{"compound": "decomposition of surface-bound AlHCl to surface-bound AlCl and hydrogen adatom on Mo(110)", "method": "optB88-vdW//rev-vdW-DF2", "remark": "this method puts whole depositions too far uphill", "ΔE_r (each adsorbed species calculated separately) [eV]": -0.18}